compound	symmetry	method	result
Sr3ZrBi5	P63/mcm	r2SCAN+rVV10	crystallographic density Dx 8.13 g/cc; energy relative to competing phases 48 meV/atom; cohesive energy 3.49 eV atom⁻¹; density of states at the Fermi level 0.54 per eV per atom
SrMgBi2	P4/nmm	r²SCAN	crystallographic density Dx 6.82 g/cc; energy relative to competing phases 17 meV/atom; cohesive energy 2.74 eV atom⁻¹; density of states at the Fermi level 0.24 per eV per atom
CClEr	C2/m	r2SCAN+rVV10	crystallographic density Dx 6.26 g/cc; energy relative to competing phases 37 meV/atom; density of states at the Fermi level 0.22 per eV per atom
Ca3NiC6	P63/m	r²SCAN	crystallographic density Dx 2.46 g/cc; energy relative to competing phases 72 meV/atom; cohesive energy 5.84 eV atom⁻¹